Computed values

DFT (PBEsol) gives K2NiF4-type Ba₂ZrO₄ (ε_[001] = +1%, uniaxial) a median energy of the optical transitions of 8.036 eV, an energy relative to the unstrained cell of 0.756 meV/atom and a uniaxial stress, positive in tension of 1.621 GPa.

DFT-LDA gives ScAg₂InS₄ (space group P2/m) (remark: doubtful: it includes the strain energy of another functional's geometry) an energy of formation of -0.8 eV per atom.

SevenNet-0 (machine-learned potential) predicts that Cd₆InSb (space group I4/mmm) (lattice fixed to that of Au₆InSb) has an elastic constant C11 of 152.2 GPa, an elastic constant C12 of 86.28 GPa, an elastic constant C13 of 123.4 GPa, an elastic constant C33 of 270.2 GPa and an elastic constant C44 of 2.92 GPa.

optPBE-vdW predicts that CdHg₃STe₃ (space group Amm2) (biaxially strained by +1% in the (001) plane) has an energy relative to the unstrained cell of 0.581 meV/atom and a mean in-plane stress, positive in tension of 0.273 GPa.

HSE06 hybrid DFT predicts that 2H delafossite copper(I) chromite (uudd state) has a calculated band gap of 3.2 eV. As measured, CuCrO2 (R-3m) has a band gap of 3.2 eV.

r2SCAN meta-GGA gives L12 TiCo3 (space group Pm-3m) (+3% biaxial strain in the (110) plane) (remark: doubtful) a density of states within about 0.2 eV of the Fermi level of 0.825 states/eV per atom, a mean Fermi velocity of 2.719 10⁵ m/s, a spin polarisation near the Fermi level of -92.14 %, a largest spin moment on one atom of 1.378 μB, an energy relative to the unstrained cell of 21.69 meV/atom and a mean in-plane stress, positive in tension of 10.03 GPa.

HSE06+D3 gives C₅H₈Te₃ (space group C2/c) a calculated smallest direct gap of 1.655 eV and a hole mass (harmonic mean over directions) of 1.536 m_e.

DFT (PBEsol) predicts that Yb2FeH6 (space group Fm-3m) (remark: 4f levels left out) has a calculated smallest direct gap of 1.411 eV.

HSE03 predicts that Ti₅Mo₄ (space group P-3m1) (biaxially strained by -1.2% in the (10-10) plane) has a calculated band gap of 0.0 eV.

optB88-vdW gives Nb₂Ta₂SSe₇ (space group P3m1) a density of states within about 0.4 eV of the Fermi level of 0.530 states/eV per atom.

rSCAN predicts that ReFeGe (space group P6₃/mmc) (lattice fixed to that of MnFeGe) has a net moment of 1.0 μB per atom.

r2SCAN meta-GGA gives SnCdSeTe (space group Pmmm) (P = 2 GPa) a density of states within about 0.2 eV of the Fermi level of 0.166 states/eV per atom.